DFT results

transition-state theory on r²SCAN+rVV10 predicts that the etch step (*Si)SiF3 + HF(g) + H2O(g) → *SiH + H2O(g) + SiF4(g) (HF breaking the last Si-Si back bond, with H2O as the proton's relay) on H-Si(111) surface with each top Si atom singly terminated (in-plane cell area of 1.15 nm²) (remark: this method missed its lab check on barriers; a lower path may exist) has a log₁₀[k(25 °C)/s⁻¹] for reaction from the adsorbed complex of -12.9, a log₁₀[k(250 °C)/s⁻¹] for reaction from the adsorbed complex of -2.8 and a log₁₀[k(600 °C)/s⁻¹] for reaction from the adsorbed complex of 2.4.